Simulation summary

Calculations on F_O in amorphous Ga-Zn oxide (Ga:Zn = 1:1) (O site, first coordination shell in the undefected structure: 2 Ga (1.86, 1.87 Å) + 1 Zn (1.93 Å)) with HISS (remark: a learned potential made the glass; not checked against measurements; one site in one model) yield a reaction energy of filling the O vacancy (negative if favourable) (from ½F2, charge 0 when empty and +1 when filled, Fermi level at the conduction band minimum) of -3.81 eV and a reaction energy of filling the O vacancy (negative if favourable) (from ½F2, charge +2 when empty and +1 when filled, Fermi level at the conduction band minimum) of -5.71 eV.
Calculations on F_O in amorphous Ga-Zn oxide (Ga:Zn = 2:1) (average over sites) with DFT-HSE06 (remark: a learned potential made the glass; not checked against measurements) yield a reaction energy of filling the O vacancy (negative if favourable) (from ½F2, charge 0 when empty and +1 when filled, Fermi level at the conduction band minimum) of -3.90 eV and a reaction energy of filling the O vacancy (negative if favourable) (from ½F2, charge +2 when empty and +1 when filled, Fermi level at the conduction band minimum) of -4.85 eV.